NiSi2, type A step (close-packed edge, {100}-type riser) between (111) terraces, fluorite-type, no reconstruction, one-trilayer-high step from the (113) vicinal surface, 5.5 Å wide terraces with full Si-Ni-Si termination, edge termination ranked third in stability by PBEsol at the midpoint of the chemical potential range, minimum coordination number 4 (on Ni), Si-deficient by 1 atom per period with respect to the crystal and its terraces by DFT (PBEsol) (remark: such dipoles came out smaller than the few measured ones) => step dipole moment per repeat unit (positive when it reduces the work function) 0.072 D
Rh (space group Fm-3m, #225), [11-2]-oriented open step edge on the (111) face, no reconstruction, monolayer-high, from the (354) vicinal surface with 10.7 Å wide terraces by LDA on rescaled PBEsol geometries (remark: such dipoles came out smaller than the few measured ones) => step dipole moment per repeat unit (positive when it reduces the work function) 0.359 D